Calculated properties

H on O's site in a stack of amorphous HfO2 between TiN(001) electrodes, 1.8 Å from the electrode's outer plane at interface 1, at a site bonded to 2 Hf + 1 Ti, 8.6×10¹³ per cm² / HSE (remark: one site in one model; only its sign was checked against measurements) / shift of the electron barrier (positive if the effective work function rises): -0.09 eV